At the PET-OMAD-S (machine-learned potential) level, L12 NbZn3 (Pm-3m) shows a formation enthalpy of -0.18 eV atom⁻¹. At the PBEsol level, YScO2 (R-3m) (remark: without LO-TO splitting) shows a highest-frequency Γ mode without LO–TO splitting of 637 cm⁻¹. At the PBEsol level, FrPb2F5 (I4/mmm) shows an elastic constant C44 of -4.87 GPa. According to PBEsol, Rb2Au6Se3S (Cm) has a formation enthalpy of -0.38 eV atom⁻¹. According to SOGGA, Cd3HgSb4As4 (R3m) has a formation enthalpy of 0.10 eV atom⁻¹. At the PBEsol+DMFT level, Rh2CdCu3 (Cmmm) shows a maximum long-time d-shell magnetic moment in the paramagnetic phase of 0.194 μ_B, a max. d-shell μ_inst of 1.156 μ_B and a quasiparticle mass enhancement of 1.233. At the DSH level, Ag2ZnTiTe4 (I-4) shows a calculated minimum direct band gap of 1.928 eV. At the PBEsol level, ScAgSSe (Cm) (under biaxial strain of -2% in the (010) plane) shows a lowest zone-centre optic mode frequency (negative when imaginary) of 61.23 cm⁻¹.